First-principles data

With r2SCAN, we obtain for Y6Hg2AlIn3 intermetallic in I4mm, #107 a lowest optical phonon at the zone centre (negative if imaginary) of 45.02 cm⁻¹.

With PET-OMAD-S (machine-learned potential), we obtain for Li3Zn in I4/mmm (on the lattice of Pd3Zn) a lowest optical phonon at the zone centre (negative if imaginary) of 194.3 cm⁻¹.

Calculations on alpha-NbPd3 (+3.6% shear, axes [110] and [001]) with PBEsol yield a lowest optical phonon at the zone centre (negative if imaginary) of 146.7 cm⁻¹.

Calculations on the scandium hafnium tantalum oxide Sc2HfTaO in P4/mmm, #123 with CHGNet 0.3.0 (machine-learned potential) yield a lowest optical phonon at the zone centre (negative if imaginary) of -142.0 cm⁻¹.

With PBEsol, we obtain for ZrAuCuAl intermetallic in F-43m, #216 a lowest optical phonon at the zone centre (negative if imaginary) of 103.0 cm⁻¹.

With HSE06, we obtain for the tantalum tungsten oxide Ta2WO8 in Cm, #8 ((001)-plane biaxial strain: +0.75%) a lowest optical phonon at the zone centre (negative if imaginary) of -257.1 cm⁻¹.

In experiments on Bi2S3 (Pnma), the thermal conductivity is 2 W/(m K) and the thermal conductivity is 0.8 W/(m K) (undoped bulk). With r2SCAN, we obtain for bismuth sulfide (Bi2S3) in R-3c, #167 a lowest optical phonon at the zone centre (negative if imaginary) of 38.87 cm⁻¹, a mean lattice thermal conductivity at 300 K of 1.166 W/(m K), a lattice thermal conductivity across the c axis at 300 K of 1.103 W/(m K), a lattice thermal conductivity along the c axis at 300 K of 1.291 W/(m K) and a mean lattice thermal conductivity at 300 K with a single isotope of each element of 1.166 W/(m K).

Calculations on the francium cesium silver telluride FrCsAg2Te2 in P-3m1, #164 with PET-MAD-S 1.6 (machine-learned potential) yield a lowest optical phonon at the zone centre (negative if imaginary) of 31.70 cm⁻¹.

Calculations on Ir3CuAl4 in P4/mmm (on the lattice of Co3CuAl4) with HSE06 yield a lowest optical phonon at the zone centre (negative if imaginary) of 95.06 cm⁻¹.

Calculations on BaGa intermetallic in R-3m, #166 (uniaxially strained by +3% along [11-20]) with BEEF-vdW yield a lowest optical phonon at the zone centre (negative if imaginary) of 40.12 cm⁻¹.

With rVV10, we obtain for the bismuth telluride BiTe2 in C2/m, #12 a lowest optical phonon at the zone centre (negative if imaginary) of 13.08 cm⁻¹.

Calculations on Sr2ZnCdO2Se2 in Cm (on the lattice of Sr2ZnCdO2Te2) with PBEsol yield a lowest optical phonon at the zone centre (negative if imaginary) of 49.46 cm⁻¹, a mean electronic relative permittivity of 5.301 and a long-wavelength refractive index (mean over directions) of 2.303.

With r2SCAN+D3(BJ), we obtain for S1 Se1 W1 in R3m, #160 ((0001)-plane biaxial strain: +0.5%) a lowest optical phonon at the zone centre (negative if imaginary) of 204.8 cm⁻¹.

With HSE06, we obtain for Zn3Al5 intermetallic in Cmmm, #65 a lowest optical phonon at the zone centre (negative if imaginary) of 89.81 cm⁻¹.

With r2SCAN, we obtain for PbMnF6 in R-3 (on the lattice of PbReF6) (remark: doubtful: it relaxed to a cell whose proportions differ from the given one's by over 8%) a lowest optical phonon at the zone centre (negative if imaginary) of 78.68 cm⁻¹.

With HSE06, we obtain for hexagonal rhodium monoboride a lowest optical phonon at the zone centre (negative if imaginary) of 213.3 cm⁻¹.

Calculations on Heusler HfCo2Ga (-3% strain along [111], no Poisson relaxation) with PBEsol yield a lowest optical phonon at the zone centre (negative if imaginary) of 197.5 cm⁻¹.

With PBEsol, we obtain for MgLaCu2Al intermetallic in I-4m2, #119 a lowest optical phonon at the zone centre (negative if imaginary) of 103.2 cm⁻¹.

Calculations on the beryllium mercury telluride BeHg3Te4 in I-42m, #121 with PET-OMat-S (machine-learned potential) yield a lowest optical phonon at the zone centre (negative if imaginary) of 24.91 cm⁻¹.

With PET-OMat-S (machine-learned potential), we obtain for the nickel molybdenum oxide NiMoO3 in R-3, #148 ((0001)-plane biaxial strain: +1%) (remark: doubtful: it relaxed to a cell whose proportions differ from the given one's by over 8%) a lowest optical phonon at the zone centre (negative if imaginary) of 85.14 cm⁻¹.

Calculations on GeSe in Cmcm (on the lattice of GeTe) with vdW-DF-C09 (remark: doubtful: it relaxed to a cell whose proportions differ from the given one's by over 8%) yield a lowest optical phonon at the zone centre (negative if imaginary) of 24.60 cm⁻¹.

Calculations on the cesium rubidium potassium hydride CsRb2KH4 in Cmmm, #65 with HSE06 yield a lowest optical phonon at the zone centre (negative if imaginary) of 42.80 cm⁻¹.

With r2SCAN, we obtain for F4 P1 Tl1 in C2, #5 a lowest optical phonon at the zone centre (negative if imaginary) of 46.87 cm⁻¹, a mean electronic relative permittivity of 2.554 and a long-wavelength refractive index (mean over directions) of 1.598.

With PBEsol, we obtain for barium cadmium tantalate (Ba3CdTa2O9) in P-3m1, #164 a lowest optical phonon at the zone centre (negative if imaginary) of -25.78 cm⁻¹.

With PET-OMat-S (machine-learned potential), we obtain for Ba1 Co1 Ni1 O6 Sr1 in F-43m, #216 a lowest optical phonon at the zone centre (negative if imaginary) of 92.77 cm⁻¹.

With PBEsol, we obtain for As1 B3 In1 N3 in R3m, #160 a lowest optical phonon at the zone centre (negative if imaginary) of 65.76 cm⁻¹.

Calculations on VIr3 in Pm-3m with HSE12+SOC yield a lowest optical phonon at the zone centre (negative if imaginary) of 120.7 cm⁻¹.

Calculations on hcp cadmium with MACE-MPA-0 (machine-learned potential) yield a lowest optical phonon at the zone centre (negative if imaginary) of 29.78 cm⁻¹.

With HSE06, we obtain for the hafnium titanium niobium germanide HfTiNbGe in P4mm, #99 (same cell size and shape as HfTiNbSn) a lowest optical phonon at the zone centre (negative if imaginary) of 105.8 cm⁻¹.

With PBEsol, we obtain for Ge1 Li2 Ra1 Se4 in I-42m, #121 a lowest optical phonon at the zone centre (negative if imaginary) of 52.25 cm⁻¹, a mean electronic relative permittivity of 5.886 and a long-wavelength refractive index (mean over directions) of 2.426.

With PBEsol, we obtain for Sr3AlO4F in I4/mcm a lowest optical phonon at the zone centre (negative if imaginary) of 67.08 cm⁻¹, a mean electronic relative permittivity of 3.479, a long-wavelength refractive index (mean over directions) of 1.865 and a birefringence (extraordinary less ordinary index) of -0.008.

Calculations on Hg3 Mg1 S3 Se1 in R3m, #160 with r2SCAN yield a lowest optical phonon at the zone centre (negative if imaginary) of 17.70 cm⁻¹.